{"formula": "CaPtGe", "sg": "Imm2", "xc": "r²SCAN", "energy width ΔE of the hyperbolic window [eV]": 0.40, "average interband contribution to Im(ε) in the 800–2500 nm range": 17}
{"formula": "CsAcH2F6", "sg": "C2/c", "xc": "r²SCAN", "formation energy per atom [eV atom⁻¹]": -3.10}